Q: What does r2SCAN give for Mo_Al at the Σ3 (111)[1-10] STGB in CsCl-type RuAl (site of lowest segregation energy, one solute atom per 0.62 nm²)?
A: The shortest Mo-Ru distance from the solute is 2.51 angstrom, the shortest Mo-Al distance from the solute is 3.01 angstrom, the Q_Bader(Mo solute) is 0.84 e, the Hirshfeld magnetic moment on the Mo solute atom is 0.00 μ_B and the site volume of the Mo solute from Voronoi tessellation is 14.6 Å³.